- orthorhombic SiGe (Cmc21): Tersoff (force field) highest phonon frequency at q = 0 for the cell used in the calculation 446.5 cm^-1, mixing energy relative to Ge and Si in the P63/mmc structure 8.963 meV atom⁻¹
- tetragonal lithium nickel oxide (LiNiO2) (I41/amd), (001) face, t_film = 6.2 Å: r2SCAN electron work function 5.02 eV
- trigonal MoSiC2 (P3m1): RPBE density of states within about 0.4 eV of the Fermi energy 0.430 states/eV per atom
- tetragonal Nb2Ta2Na3KO12 (P-4m2): PBE (remark: doubtful) electron band mass 0.41 m₀
- ScIn3O6 (R3): HSE06 theoretical band gap 3.90 eV
- monoclinic indium gallium aluminum nitride (InGaAlN3) (Cm): PET-MAD-S 1.6 (machine-learned potential) E_f -0.75 eV per atom
- hexagonal lutetium sulfide (LuS) (P63/mmc), (10-10) face, t_film = 12.5 Å: PBEsol N(EF) 0.765 states/eV per atom
- cubic intermetallic VPt3 (Pm-3m), (111) face, t_film = 8.9 Å: PET-OMat-S (machine-learned potential) γ_surf 1.56 J/m2
- cubic Pd (Fm-3m), (111) face, t_film = 4.5 Å: PET-OMat-S (machine-learned potential) γ_surf 1.32 J/m2; vs lab value: Pd (fcc, Fm-3m): mean surface energy = 2.1 J/m²
- monoclinic hafnium vanadium telluride (HfVTe4) (P2/m), ultrathin sheet, 1-layer slab: PBE+D3(BJ) E_f -0.38 eV per atom
- MgHg3ZnTe5 (Imm2), (100) surface, 9.1 Å film: PBEsol electron affinity (EA) 4.12 eV
- trigonal Ti2NCl (P-3m1), (10-10) face, t_film = 7.9 Å: PBEsol electron work function 4.64 eV